Simulation summary

Q: What does PBEsol+DMFT give for the Fe-Co-Pt compound Fe₂CoPt₃ [P2/m]?
A: The theoretical electronic band gap is 0.00 eV.

Q: What does HSE06 give for Hg2Zn3Se4Te [R3m] (at 2 GPa)?
A: The theoretical electronic band gap is 0.76 eV.